With PET-OMat-S (machine-learned potential), we obtain for Na4GaBr5 (space group C2/m) a formation energy of -1.48 eV/atom.